Calculated properties

* tetragonal Ga₂TeS (P4/mmm): PET-OMAD-S (machine-learned potential) (remark: without LO-TO splitting) top optical phonon 197 cm-1
* tetragonal VInSi₂S₂ (P4mm): GGA-PBE volume 16.8 Å³/atom
* Nb₂CS₂, two-dimensional (2D) nanosheet, +2% uniaxial strain along the shortest lattice vector: GGA-PBEsol work function 5.60 eV
* CdI2-type hafnium diselenide: DFT-LDA (remark: without LO-TO splitting) top optical phonon 219 cm-1
* trigonal PdPtSbBi (P3m1): GGA-PBE density of states within about 0.2 eV of the Fermi level 0.555 states/eV per atom, mean Fermi velocity 7.007 10⁵ m/s
* BiSbTe3, sheet: GGA-PBE electron affinity 4.43 eV
* monoclinic WSnO₅ (Pm), +4.5% [001]/[010] shear strain: HSE06@PBE (remark: doubtful: the cells may differ in a second way, such as a distortion that only some of them made, so their differences needn't come from the stated change) calculated smallest direct gap 2.999 eV
* rhombohedral Ti₄Zr₃N₇ (R3m): GGA-PBE lattice constant a 3.119 Å, lattice constant c 53.33 Å, density 6.244 g/cm³, mean distance to the nearest neighbour 2.189 Å, shortest distance from Zr to its first shell of neighbours 2.259 Å, longest distance from Zr to its first shell of neighbours 2.265 Å
* SnMoS₄, two-dimensional (2D) nanosheet, cell parameters taken from ZrSnS₄: HSE (remark: doubtful: this k-mesh is coarse for a metal) work function 6.05 eV
* tetragonal InRbH₄ (I-4m2): GGA-PBEsol energy of formation -0.04 eV/atom
* trigonal Pt₂ZrSe₆ (P-3m1), (0001) in-plane biaxial strain of +2.4%: GFN1-xTB (tight binding) (remark: doubtful: it relaxed to a cell whose proportions differ from the given one's by over 8%) density of states within about 0.2 eV of the Fermi level 0.847 states/eV per atom, energy relative to the unstrained cell 8.046 meV/atom, mean in-plane stress, positive in tension 2.411 GPa
* rhombohedral Al₇As₄Sb₃ (R3m), +1% biaxial strain in (0001), no Poisson relaxation: DFT-LDA hole mass (harmonic mean over directions) 0.263 m_e, energy relative to the unstrained cell 2.429 meV/atom, mean in-plane stress, positive in tension 1.528 GPa